DFT results

With GGA-PBEsol, we obtain for Nb5WV4 (space group P4/mmm) a ρ of 9.099 g/cm^3, an average nearest-neighbour interatomic distance of 2.719 angstrom, a lattice constant a of 3.153 angstrom, a unit cell dimension c of 15.64 angstrom and a mean V-site bond distance (CN = 8) of 2.717 angstrom.
Calculations on InGa6N4As3 (space group R3m) (-0.5% biaxial strain in the (0001) plane) with MACE-MPA-0 (machine-learned potential) yield an energy relative to the unstrained structure of 0.361 meV atom⁻¹ and a mean biaxial stress (tension positive) of -0.673 GPa.